Al22Mg7O40 (Cm)
functional: r2SCAN
shear modulus: 112 GPa
Young's modulus: 284 GPa

AlCaSi2 (P-3m1)
functional: r2SCAN
volume: 21 Å³ per atom

Bi3Ga4As (P-43m)
functional: r2SCAN+rVV10
energy of formation: -0.1 eV per atom

CaTeO3 (calcium tellurite) (P2_1)
functional: r2SCAN
net moment: 0.0 μB per atom

Sc5Sb3S (P6_3/mcm)
functional: r2SCAN
density: 5.39 g/cm³
energy above competing phases: 4 meV/atom
cohesive energy: 4.69 eV/atom
states at Fermi level: 0.62 per eV per atom

NaIO3 (sodium iodate) (R3m)
functional: diffusion Monte Carlo on cohesion (with LDA's fixed nodes)
cohesive energy by diffusion Monte Carlo: 2.91 eV per atom

La3Nb2N6 (I4/mmm)
functional: r2SCAN
density: 6.81 g/cm³
energy above competing phases: -208 meV/atom
cohesive energy: 6.41 eV/atom
states at Fermi level: 0.17 per eV per atom

niobium gallium carbide MAX phase (P6_3/mmc)
functional: PBEsol+DMFT at 600 K with a fixed double counting, paramagnetic
paramagnet's gap by DMFT: 0.0 eV
mass enhancement by DMFT: 1.08
electronic heat capacity coefficient γ by DMFT, per formula unit: 4.5 mJ/(mol K²)
largest instantaneous local moment along one axis by DMFT: 1.70 μB
paramagnet's largest lasting local moment along one axis by DMFT: 0.08 μB

InAuZr (F-43m)
functional: r2SCAN
density: 9.90 g/cm³
energy above competing phases: -73 meV/atom
cohesive energy: 4.44 eV/atom

HfTe (P4/nmm)
functional: optB86b-vdW
energy of formation: -0.7 eV per atom

Cd4Se3S (Pmn2_1)
functional: r2SCAN
energy of formation: -0.8 eV per atom

Mo2Ni3Ge (P63/mmc)
functional: PBEsol
shear modulus: 126 GPa
Young's modulus: 326 GPa

NiFeAs (Pm)
functional: r2SCAN
density: 8.16 g/cm³
energy above competing phases: 73 meV/atom
states at Fermi level: 0.29 per eV per atom

zircon (ZrSiO4)
functional: AFQMC on cohesion (with the RPA's size correction)
cohesive energy by AFQMC: 7.12 eV per atom
share of the cohesive energy that comes from correlation: 30 %

TiGaN2 (P4/mmm), start: r²SCAN
functional: G0W0 from r2SCAN
quasiparticle weight Z at the Fermi level by G0W0 from r2SCAN: 0.62
narrowing of the bands at the Fermi level by G0W0 from r2SCAN: 5 %
occupied bandwidth by G0W0 from r2SCAN: 11.33 eV

Ge3SiTe4 (Pm-3m)
functional: r2SCAN+rVV10
density: 6.12 g/cm³
energy above competing phases: 126 meV/atom
cohesive energy: 3.32 eV/atom
states at Fermi level: 0.03 per eV per atom

CoMnAs (Pnma)
functional: r2SCAN
volume: 13 Å³ per atom

MgGeN2 (magnesium germanium nitride) (I-42d)
functional: the RPA on formation and cohesion (on r2SCAN's orbitals)
formation energy by the RPA: -0.69 eV per atom
cohesive energy by the RPA: 4.38 eV per atom

Y2BC2 (I4/mmm)
functional: r2SCAN
volume: 14 Å³ per atom

sulfohalite (Na6S2O8ClF)
functional: r2SCAN
density: 2.53 g/cm³
energy above competing phases: -3 meV/atom
cohesive energy: 4.17 eV/atom
experiment: density = 2.5 g/cm³ (sulphohalite)

SrZrO3 (Pnma)
functional: G0W0 from r2SCAN (with r2SCAN's spin-orbit coupling added)
calculated least direct gap by G0W0 with spin-orbit coupling: 5.92 eV
calculated excess of the least direct gap over the band gap by G0W0 with spin-orbit coupling: 0.03 eV

WZr3N6 (Cmc2_1)
functional: r2SCAN
energy of formation: -1.4 eV per atom

Zn2Ag9K (I4_1/amd), (110) facet
functional: r2SCAN
work function: 3.6 eV

Ca2Zn7Al (P-4m2), (113) surface
functional: PBEsol
surface energy: 1.1 J/m²

BiAlMg14 (P-6m2)
functional: LDA
shear modulus: 16 GPa
Young's modulus: 43.8 GPa

SrBa3N2F2 (Cm)
functional: r2SCAN
bulk modulus: 52 GPa

ZnTi3O (Pm-3m)
functional: r2SCAN
shear modulus: 55 GPa
Young's modulus: 147 GPa

SrFe2Ge2 (C2/m)
functional: r2SCAN
energy of formation: -0.3 eV per atom

CuNd3Si3 (Imm2)
functional: r2SCAN
energy of formation: -0.8 eV per atom

Al2Zn2Ti3 (Cmmm)
functional: PBEsol
net moment: 0.0 μB per atom

ZnAg2GeTe4 (I-4)
functional: HSE06+D3
volume: 29 Å³ per atom

V5Ge (P4_2/mmc), double counting: fixed, bands: pbesol, kelvin: 600
functional: PBEsol+DMFT at 600 K with a fixed double counting, paramagnetic
paramagnet's gap by DMFT: 0.0 eV
mass enhancement by DMFT: 1.29
electronic heat capacity coefficient γ by DMFT, per formula unit: 23.5 mJ/(mol K²)
lasting local moment by DMFT: 0.25 μB
instantaneous local moment by DMFT: 1.888 μB